N on C's site with added H near the interface of SiO2 on 4H-SiC(11-20), 2.4 Å into the 4H-SiC from interface 1 by HISS (remark: one site in one model; shallow levels aren't counted; the passivant doesn't stay bonded at the defect; its depth differs with its charge) → lowest-formation-energy charge state with the Fermi level at the valence band edge of 4H-SiC 2 e, stable defect charge in the n-type limit (E_F = E_CBM) of 4H-SiC 0.00 e